Calculated properties

an O vacancy with 2 La in place of 2 Hf beside it near the interface of orthorhombic HfO2(100) on amorphous SiO2, 0.3 Å into the orthorhombic HfO2 from interface 1
functional: HSE06 hybrid DFT
remark: one site in one model; a metastable level; involves a charge at which the stack's own anions bond to each other; this method missed its lab check
(+2/+1) charge transition level above the VBM of orthorhombic HfO2: 1.58 eV

H interstitial (H_i) near the interface, o-HfO2(100) on a-Al2O3, 6.3 Å inside o-HfO2 from interface #2, 1 O neighbours at charge +1, 2 Hf neighbours at charge -1
functional: TASK
remark: one site in one model; a metastable level in HSE06; the H stays a proton, with its electrons on the stack's own atoms; the same calculation in HSE06 missed its lab check
(0/-1) charge transition level above the VBM of orthorhombic HfO2: 1.71 eV